{"compound": "Cd2SSe", "space_group": "P-1", "system": "Br substituting for S (site 1 of 2), 1 in 9", "method": "r²SCAN", "calculated widest gap near the Fermi level [eV]": 0.310, "calculated gap between filled and empty levels [eV]": 0.000}
{"compound": "ordered TiMo₀.₅W₀.₅Ge₂Si₂", "space_group": "#21", "method": "vdW-DF3-opt2", "volume [Å³/atom]": 14.6}
{"compound": "intermetallic IrRh₂In₄", "system": "(101̄1) thin film, film thickness ~8 Å, plane indexed on the ordered lattice, Pb replacing the outermost In atoms", "method": "LDA", "work function [eV]": 4.49}
{"compound": "intermetallic AgCuAl₄", "space_group": "#156", "system": "neutral silver-on-aluminum antisite defect (Ag_{Al}) (site 4 of 4), 24-atom simulation cell, with respect to the elemental phases", "method": "r²SCAN", "defect formation energy [eV]": 0.24}
{"compound": "vanadium gallium oxide (V₃GaO₈)", "space_group": "#8", "method": "LDA", "remark": "doubtful: it includes the strain energy of another functional's geometry", "energy of formation [eV/atom]": -2.59}
{"compound": "intermetallic VRh₆Al", "space_group": "#123", "system": "neutral hydrogen interstitial (Hᵢ), periodic cell with 32 atoms", "method": "HSE06", "density of states within about 0.4 eV of the Fermi level [states/eV per atom]": 0.460}
{"compound": "ReB2-type ruthenium diboride (101̄0) surface", "system": "10.0 Å thin film", "method": "LDA", "remark": "doubtful", "density of states within about 0.2 eV of the Fermi level [states/eV per atom]": 0.376}
{"compound": "orthorhombic perovskite zinc metagermanate (100) surface", "system": "7.6 Å thin film", "method": "HSE12s", "calculated smallest direct gap [eV]": 3.696}
{"compound": "intermetallic Rh₈Co (001) surface", "space_group": "#139", "system": "3.7 Å thin film", "method": "HSE06", "remark": "not the ground state", "density of states within about 0.2 eV of the Fermi level [states/eV per atom]": 0.455, "spin polarisation near the Fermi level [%]": -44.90, "largest spin moment on one atom [μB]": 2.304}
{"compound": "intermetallic Zr₄AuIn₃ (110) surface", "space_group": "#123", "system": "8.8 Å thin film", "method": "r²SCAN", "work function [eV]": 3.88}
{"compound": "intermetallic Co₃Rh₂PtNi₂", "space_group": "#8", "method": "PET-OMat-S (machine-learned potential)", "volume [Å³/atom]": 12.5}
{"compound": "ordered In₀.₂₅Ga₀.₅Al₀.₂₅Se", "space_group": "#156", "system": "aluminum-site zinc (Zn_{Al}) (next to 1 In and 3 Se), 1-in-6 replacement", "method": "rVV10", "remark": "doubtful", "net spin moment of the cell [μB]": 0.114, "largest spin moment on one atom [μB]": 0.011}
{"compound": "intermetallic Ir₃Rh (111) surface", "space_group": "#221", "system": "17.6 Å thin film", "method": "PBEsol", "work function [eV]": 5.53}
{"compound": "bismuth indium sulfide (BiIn₃S₆)", "space_group": "#11", "system": "(010) slab, 3.9 Å thin film", "method": "r²SCAN", "mean distance to the nearest neighbour [Å]": 2.450, "distance between the film's outermost nuclei [Å]": 4.122, "shortest distance between two atoms [Å]": 2.341}
{"compound": "RbSnCl2I", "space_group": "P-1", "system": "(110) surface, 18.4 Å film", "method": "sX-LDA", "electron affinity [eV]": 3.47}
{"compound": "ordered Cs₀.₄Li₀.₆Br", "space_group": "#12", "method": "HSE06", "shortest distance between two atoms [Å]": 2.475}